Within r2SCAN+rVV10, CsCeZnTe$_{3}$ in Cmcm, orthorhombic is found to have a shear modulus of 12 GPa and a Young's modulus of 29 GPa.